Calculations on InGaAsBi (Pmm2) (under biaxial strain of +2.4% in the (100) plane, other dimensions fixed) with DFT-LDA yield an average DOS within approximately ±0.2 eV of the Fermi level of 0.168 states/eV per atom.
Calculations on CrZnTe2 (R-3m) with HSE06 hybrid DFT (remark: not the ground state) yield a net magnetization of 0.98 μB per atom.